Calculated properties

When the (010) surface of MgBeCd2Te4 (space group Cm) (11.0 Å film) is calculated with HSE06, the average nearest-neighbor distance is 2.606 Å, the film thickness t from the outermost nuclear positions is 9.627 Å and the shortest interatomic distance is 2.381 Å.

We ran LDA on Cd₂SSe (110) (space group I4₁/amd) (3.9-Å-thick slab) and found that its conduction band minimum below the vacuum level is 4.52 eV.

When the point defect Mo_W (3-fold site) in WHfN₂ (space group P6̄) (16.7% Mo doping) is calculated with LDA, the DOS near E_F (about ±0.4 eV) is 0.167 states/eV per atom.

We ran DD-PBE0 on the point defect Si_N (site 3 of 8) in AlInN₂ (space group Pm) (1-in-16 replacement) and found that its calculated energy gap between occupied and unoccupied states is 0.543 eV, its total spin magnetic moment of the cell is 1 μ_B and its largest local magnetic moment (spin contribution) is 0.218 μ_B.

When TaHfN (100) (space group P4/nmm) (6.5-Å-thick slab) is calculated with r2SCAN, the specific surface energy is 2.68 J m⁻².

We ran LDA on the point defect Mn_Cu× in MnCuSrTe₃ (space group P2₁/m) (calculated in a cell of 24 atoms) and found that its DOS near E_F (about ±0.4 eV) is 0.469 states/eV per atom, its spin polarisation of the electronic states near the Fermi level is 55.30 %, its total spin magnetic moment of the cell is 22 μ_B and its largest local magnetic moment (spin contribution) is 4.003 μ_B.

When CdCu₂SiS₂Se₂ (110) (space group Fmm2) (8.3-Å-thick slab) is calculated with MACE-MPA-0 (machine-learned potential), the specific surface energy is 0.51 J m⁻².

When the (11-20) surface of Rb4SeTe (space group R-3m) (11.6 Å film) is calculated with TM, the conduction band minimum below the vacuum level is 1.84 eV.

We ran HLE17 on Ni₂Pd₅ (100) (space group I4/mmm) (6.7-Å-thick slab) and found that its magnetic moment per atom is 0.42 μB per atom.

We ran r2SCAN on InMg₆Ba₂ (100) (space group C2/m) (21.2-Å-thick slab) and found that its specific surface energy is 0.49 J m⁻².

We ran r²SCAN+D3(BJ) on an atomically thin sheet of ZnS₂C₂O₆F₆ (space group R3̄) (2L) and found that its CBM effective mass is 1.02 m_0.

We ran r2SCAN on the point defect Ag_Sn× (site 1 of 2) in Sn₃AgPd₁₂ (space group P4/mmm) (calculated in a cell of 32 atoms) and found that its average displacement of first-nearest-neighbor atoms away from the defect site is 0.012 Å and its largest displacement magnitude among host-lattice atoms is 0.055 Å.

We ran vdW-DF3-opt2 on Cu₃Rh₃Ir (0001) (space group P6₃/m) (8.6-Å-thick slab) and found that its DOS near E_F (about ±0.2 eV) is 1.214 states/eV per atom.

When the point defect Ru_Ir in Ni₇Ir (space group Fm3̄m) (1-in-4 replacement) is calculated with HSE06 (remark: doubtful: the cell isn't fully relaxed), the ΔE_sub is 1.84 eV.

When Au₅Ni (100) (space group C2/m) (17.5-Å-thick slab) is calculated with r2SCAN, the average nearest-neighbor distance is 2.692 Å, the film thickness t from the outermost nuclear positions is 16.15 Å and the shortest interatomic distance is 2.625 Å.

We ran PBEsol on Al₆AuPd₅ (space group P2/m) and found that its lowest zone-centre optic mode frequency (negative when imaginary) is 45.30 cm⁻¹.